Co2(CN2)3 (R-3c), compare: elements by DFT (PBEsol) -> GGA-PBEsol bandgap Eg 0.87 eV
hexagonal Sr2Pd2GeP (P-6m2, no. 187), compare: mixture by DFT (PBEsol) -> GGA-PBEsol bandgap Eg 0.00 eV
tetragonal lutetium pyrogermanate (P41212, no. 92), compare: structure by DFT (PBEsol) -> GGA-PBEsol bandgap Eg 3.63 eV
orthorhombic calcium fluoride (Pnma, no. 62), compare: structure by DFT (PBEsol) -> GGA-PBEsol bandgap Eg 7.71 eV [measured: CaF2 (fluorite, Fm-3m): band gap 12.2 eV (low temperature)]
orthorhombic MgTeO4 (Cmmm, no. 65), compare: structure by DFT (PBEsol) -> GGA-PBEsol bandgap Eg 0.85 eV
PtCu3 (Pm-3m), compare: elements by DFT (PBEsol) -> GGA-PBEsol bandgap Eg 0.00 eV [measured: band gap 0 eV (ordered L1_2, metallic, no gap)]